We ran VASP (PBE, initial state) on H3C–Si–Si–H dimers at +2% strain and found that its ΔEB(Si 2p) of the right atom is -0.05 eV.